formula  symmetry  theory  theoretical Eg^dir [eV]
orthorhombic Ba8Hg2O7I2  C222, no. 21  HSE06  1.97
CrAsO4  P-421m  r²SCAN+U  1.83
monoclinic Na4Al3Si3O12(O2)  C2, no. 5  r2SCAN  0.99
tetragonal LiLuO2  I4_1/amd, no. 141  HSE06  5.89